DFT results

r2SCAN+rVV10 predicts that a 6-atom rhodium cluster on oxygen-covered Ru(0001) (1/4 monolayer, hcp hollows, 2×2) (lowest flat-lying form) (remark: the slab's magnetism may be an artefact) has a shortest Rh-Rh distance within the cluster of 2.48 Å, a shortest distance to a surface O atom of 2.08 Å, a net Bader charge on the cluster of 0.14 e, a net Hirshfeld spin moment on the cluster of 1.2 μB and an adhesion energy against the free cluster frozen in this shape (positive if bound) of 14.98 eV. r2SCAN+rVV10 predicts that a cluster of 2 rhodium atoms on adsorbate-free CoSi<sub>2</sub>(111) whose surface is a Si-Co-Si trilayer (lowest form found, including any reaction with the surface) (remark: it reacts with the surface, and a lower structure may well be missing) has a shortest Rh-Rh distance within the cluster of 2.73 Å, a shortest distance to a surface Si atom of 2.32 Å, a net Bader charge on the cluster of -1.42 e, a net Hirshfeld spin moment on the cluster of 0.0 μB and an adhesion energy against the free cluster frozen in this shape (positive if bound) of 9.95 eV. r2SCAN+rVV10 gives a cluster of 6 Rh atoms on the clean rutile TiO<sub>2</sub>(110) surface (lowest heaped or upright form) (remark: depends on the slab's thickness) a shortest Rh-Rh distance within the cluster of 2.32 Å, a shortest distance to a surface O atom of 2.09 Å, a net Bader charge on the cluster of 0.80 e, a net Hirshfeld spin moment on the cluster of 4.0 μB and an adhesion energy against the free cluster frozen in this shape (positive if bound) of 6.63 eV. PBEsol gives supported Rh_5 cluster on bare β-phase Mo<sub>2</sub>N(001) (lowest heaped or upright form) a shortest Rh-Rh distance within the cluster of 2.46 Å, a shortest distance to a surface N atom of 1.94 Å, a net Bader charge on the cluster of -1.72 e, a net Hirshfeld spin moment on the cluster of 0.0 μB and an adhesion energy against the free cluster frozen in this shape (positive if bound) of 16.18 eV. r2SCAN+rVV10 predicts that cluster of 2 Rh atoms on Al(111) (lowest form found, including any reaction with the surface) (remark: it reacts with the surface, and a lower structure may well be missing) has a shortest Rh-Rh distance within the cluster of 2.96 Å, a shortest distance to a surface Al atom of 2.28 Å, a net Hirshfeld spin moment on the cluster of 0.0 μB and an adhesion energy against the free cluster frozen in this shape (positive if bound) of 9.79 eV. r2SCAN+rVV10 gives cluster of 3 Rh atoms on Pt(111) (lowest flat-lying form) (remark: includes a change of the slab's own moment; the program warned about an electronic state) a shortest Rh-Rh distance within the cluster of 2.57 Å, a shortest distance to a surface Pt atom of 2.58 Å, a net Bader charge on the cluster of 0.55 e, a net Hirshfeld spin moment on the cluster of 4.2 μB and an adhesion energy against the free cluster frozen in this shape (positive if bound) of 8.84 eV. r2SCAN+rVV10 gives a supported Rh_6 cluster on bare ZrN(100) (lowest heaped or upright form) a shortest Rh-Rh distance within the cluster of 2.58 Å, a shortest distance to a surface N atom of 1.98 Å, a net Bader charge on the cluster of -2.76 e, a net Hirshfeld spin moment on the cluster of 0.0 μB and an adhesion energy against the free cluster frozen in this shape (positive if bound) of 17.91 eV. r2SCAN+rVV10 gives a 6-atom Rh cluster on monolayer h-BN (lowest heaped or upright form) a shortest Rh-Rh distance within the cluster of 2.31 Å, a shortest distance to a surface N atom of 2.33 Å, a net Bader charge on the cluster of 0.16 e, a net Hirshfeld spin moment on the cluster of 5.8 μB and an adhesion energy against the free cluster frozen in this shape (positive if bound) of 2.63 eV.